First-principles data

We ran r2SCAN meta-GGA on the (11-26) surface plane of Be$_2$MnSi (space group R3m) and found that its surface energy σ is 1.48 J m⁻².